Simulation summary

formula; case; functional; remark; net s spin on the atom (in its PAW sphere) [electrons]; net p spin on the atom (in its PAW sphere) [electrons]; net d spin on the atom (in its PAW sphere) [electrons]
low-density a-InGaZnO4 model with ρ = 5.24 g·cm⁻³; "In atom (neighbours O at 2.09, 2.10, 2.10, 2.14 and 2.23 Å; nearest metal Zn at 2.93 Å; 3.35 Å from the defect) at interstitial H (charge 0; as H on metal; nearest metals Zn at 1.8 Å, Ga at 3.1 Å, Zn at 3.2 Å, In at 3.2 Å and In at 3.3 Å)"; LAK on r²SCAN geometries; "a learned potential made the glass; this form is never the stable one in HSE06"; -0.001; -0.001; 0.000